Simulation summary

Calculations on an arsenic substitutional on selenium (As_Se) in a sheet of Th2S2SeH2 (1-in-4 replacement) with rMS-RPBEl yield a calculated widest gap in the density of states around EF of 2.418 eV and a calculated HOMO-LUMO gap of 0.169 eV.
Calculations on a bismuth substitutional on arsenic (Bi_As) (site 1 of 3) in Co3RhLa2As4 (C222) (1-in-12 replacement) with AM05 (remark: doubtful: it includes the strain energy of another functional's geometry) yield a substitution energy E_sub of 2.18 eV.
Calculations on Sr2In3 (C2/m) with vdW-DF3-opt1 yield a density of states within about 0.4 eV of the Fermi energy of 0.755 states/eV per atom.
Calculations on the (11-20) surface plane of ordered Cd0.5Hg0.5S0.5Se0.5 (P3m1) (t_film = 6.3 Å) with DFT-LDA yield a valence band maximum below the vacuum level of 5.89 eV.
Calculations on the (0 0 1) surface plane of MnTiSb (P4/nmm) (t_film = 18.1 Å) with WC (remark: doubtful: it includes the strain energy of another functional's geometry) yield a surface energy of 0.67 J m⁻².
Calculations on an aluminum substitutional on tantalum (Al_Ta) in Ta2O5 (Pmmn) (25% Al doping) with EV93 yield a net magnetic moment of the simulation cell (spin only) of 1.999 μ_B and a maximum site-projected spin moment of 0.858 μ_B.
Calculations on a neutral selenium monovacancy (V_Se) (site 6 of 7) in ordered Ga0.875Al0.125Te0.125Se0.875 (P3m1) (relative to the pure elements, supercell of 48 atoms) with PET-OMat-S+D3(BJ) (machine-learned potential) yield a formation energy of 2.75 eV.
With r2SCAN meta-GGA, we obtain for the (101) surface of Nb5WMo4 (P4/mmm) (6.3 Å film) an average nearest-neighbor distance of 2.622 Å, a separation of the film's two opposite outermost atomic planes of 5.487 Å and a shortest nearest-neighbor distance of 2.569 Å.
Calculations on the (1 0 0) surface plane of Rh2YAs2 (P4/nmm) (t_film = 6.2 Å) with MS1 yield a density of states within about 0.2 eV of the Fermi energy of 0.695 states/eV per atom.
Calculations on the (11-20) surface plane of AgCo3 (P-6m2) (t_film = 3.9 Å) with GGA-PBEsol yield an average nearest-neighbor distance of 2.361 Å, a separation of the film's two opposite outermost atomic planes of 3.002 Å and a shortest nearest-neighbor distance of 2.182 Å.
With GGA-PBEsol, we obtain for the (11-20) surface plane of CoAs2O6 (P-31m) (t_film = 9.6 Å) (remark: not the ground state) a CBM depth below vacuum of 5.92 eV.
Calculations on a neutral hafnium monovacancy (V_Hf) (site 3 of 3) in Hf6C5 (R-3m) (33-site supercell) with TM yield a density of states within about 0.4 eV of the Fermi energy of 0.328 states/eV per atom.